Computed values

At the DFT-r2SCAN level, FeB-type titanium monosilicide shows a crystal elongation from the Wulff construction of 1.2, a Wulff shape flatness of 1.01, a largest {hkl} Wulff area fraction of 37 %, a Wulff-averaged surface energy of 1.821 J m-2, a 5 nm particle formation energy of -0.577 eV/atom and an ECS sphericity of 0.92.
According to RPBE, the (010) face of In₂AsTe₃ in Immm, no. 71 has a work function Φ of 4.13 eV.
At the r²SCAN+rVV10 level, C₆H₆ON₂S₂ in P2₁, no. 4 shows a formation energy per atom of -0.07 eV/atom.
At the the study of doping limits (r²SCAN+rVV10, against HSE06's band edges) level, Zn₂GeTe₄ in I-42m, no. 121 shows an n-type doping limit below the conduction band minimum of 0.082 eV and a p-type Fermi-level pinning energy above the valence-band maximum of 0.10 eV.
At the DFT-HSE06 level, Cu₂MoO₅ in C2/m, no. 12 shows a V/N of 13.8 Å³/atom.
According to r²SCAN+rVV10, Ta₂Mo₃Si in P6₃/mmc, no. 194 has a magnetic moment of 0.00 Bohr magnetons per atom.
According to DFT-r2SCAN, BaNd₂ZnO₅ in I4/mcm, no. 140 has an elastic shear modulus of 69 GPa and an elastic modulus (E) of 175 GPa.
According to the study of a defect (r²SCAN, against HSE06's band edges), Cᵢ in AgPS in Pnma, no. 62 has a defect formation energy (DFE) with E_F at the center of the band gap, under defect-favoring growth conditions of 3.29 eV and an interstitial E_f at E_F = E_g/2 (elemental chemical potential) of 3.29 eV.